DFT results

Crystal & Space group & Theory & Result \\
\hline
tetragonal NbNiAl intermetallic & I4mm, tetragonal & r2SCAN meta-GGA & wavelength (dip in reflectance) 630 nm; reflectance (dip in reflectance) 50 % \\
triclinic C$_{14}$H$_{18}$Br$_{2}$N$_{2}$S$_{2}$ & P$\bar{1}$, triclinic & r²SCAN+rVV10 & nearest neighbours (C–H) 1.09 Å; nearest neighbours (C–N) 1.31 Å; nearest neighbours (C–C) 1.38 Å; nearest neighbours (C–S) 1.72 Å; nearest neighbours (C–Br) 1.87 Å \\